DFT results

compound & space group & system & functional & remark & E$_{f}$ [eV] \\
\hline
Ga4PAs3 & P3m1 & neutral Ga vacancy (site 4 of 8), 48-atom cell, from the pure elements & r²SCAN & doubtful & 4.66 \\
UPTe & I4/mmm & neutral P vacancy, 30-atom cell, from the pure elements & LDA & doubtful: it includes the strain energy of another functional's geometry & 2.16 \\
Ti3Ru2Au & P4/mmm & neutral Ti-on-Au antisite, 24-atom cell, from the pure elements & r²SCAN & - & 0.50 \\
SrInGeH & P3m1 & neutral indium-site vacancy, 36-atom supercell, referenced to the pure elements & r2SCAN+D3(BJ)-ATM & doubtful: it includes the strain energy of another functional's geometry & 2.62 \\
Sc$_{3}$PdAg$_{3}$O$_{8}$ & C2/m & neutral scandium-site vacancy (site 1 of 2), 30-atom supercell, referenced to the pure elements & GGA-PBEsol & doubtful & 11.66 \\
Ta$_{2}$Zn$_{3}$Al$_{3}$ & Pmmm & neutral zinc on the aluminum site (site 2 of 3), 32-atom supercell, referenced to the pure elements & r²SCAN & - & -0.04 \\
Pt5S4Se5Te & P3m1 & neutral Pt vacancy (site 2 of 5), 45-atom cell, from the pure elements & rVV10 & - & 2.92 \\
HfTa$_{2}$SnSe$_{8}$ & P2/m & neutral tantalum on the selenium site (next to 1 Sn and 2 Ta), 36-atom supercell, referenced to the pure elements & r²SCAN & doubtful: it includes the strain energy of another functional's geometry & 2.36 \\
Sc$_{6}$InAl$_{5}$ & Immm & neutral indium on the aluminum site (site 1 of 3), 24-atom supercell, referenced to the pure elements & GGA-PBEsol & - & 0.09 \\
BaCu$_{3}$S$_{3}$ & R$\bar{3}$ & neutral sulfur-site vacancy, 28-atom supercell, referenced to the pure elements & optPBE-vdW & doubtful: it includes the strain energy of another functional's geometry & 1.76 \\
TaMo$_{15}$ & Pm$\bar{3}$m & neutral molybdenum-site vacancy (site 1 of 4), supercell size: 32 atoms, chemical potential limit: Ta-rich & GGA-PBEsol & - & 3.44 \\
ZrFe6P4 & P-6m2 & neutral P-on-Fe antisite (11-fold site), 33-atom cell, from the pure elements & MACE-MPA-0 (machine-learned potential) & - & 1.94 \\